At the r2SCAN level, ferroelectric rubidium dihydrogen phosphate (evaluated at temperature T = 300 K) shows a frequency at which the normalised accumulated lattice thermal conductivity for 100 nm crystallites reaches 50% of 48 1/cm and a frequency at which the normalised accumulated lattice thermal conductivity for 100 nm crystallites reaches 90% of 224 1/cm.

According to r2SCAN, Ga5As2PS3 (Pmm2) (remark: signs depend on the cell's orientation) has a r51 (electronic contribution) of -2.33 pm/V, a r23 (electronic contribution) of 2.43 pm/V, a r13 (electronic contribution) of -2.27 pm/V, a r42 (electronic contribution) of 2.36 pm/V and a r33 (electronic contribution) of -0.25 pm/V.

At the HSE06 level, orthorhombic bismuth chromite shows an ion-clamped dielectric constant of 6.53, an optical index n of 2.55, an optical anisotropy Δn of 0.037, a below-gap reflectance of 0.191 and an α_el of 9.02 Å³ per formula unit.

At the r2SCAN with spin–orbit coupling level, electrons in ThCl4 (I41/a) (remark: The electrons are so heavy that they may hop rather than move in bands, which the calculation assumes) shows a largest ratio of power factor to scattering time at 300 K of 2.6 ×10¹⁰ W/(m K² s), a largest ratio of power factor to scattering time at 600 K of 3.1 ×10¹⁰ W/(m K² s) and a largest ratio of power factor to scattering time at 900 K of 3.2 ×10¹⁰ W/(m K² s).

According to r2SCAN+rVV10, MgHgSn2As4 (I-4) (at 600 K) has a third-order force as a percentage of the second-order force for classical thermal displacements of 27, a percent 4-phonon contribution to τ⁻¹ of heat-carrying phonons of 36 and a percent of lattice heat conduction due to interband phonon tunneling of 11.

According to r2SCAN+U, rutile CrO2 (P42/mnm) has a distance between the nearest chromium and oxygen atoms of 1.89 Å.

At the r2SCAN level, lithium zinc germanate (Pc) shows an effective e_33 along the optimum direction of 0.92 C/m2, a maximum d_33 over all directions of 8.6 pC/N, a max. shear d coefficient of 11.9 pC/N, an unsigned hydrostatic piezo coefficient d_h of 0.5 pC/N, a longitudinal piezoelectric g constant maximised over direction of 117 mV m/N and a max. thickness-mode k² of 7.9 %.

According to HSE06, GeSiAsP (P3m1) has an ion-clamped dielectric constant of 9.47, an optical index n of 3.08, an optical anisotropy Δn of 0.561, a below-gap reflectance of 0.259 and an α_el of 15.8 Å³ per formula unit.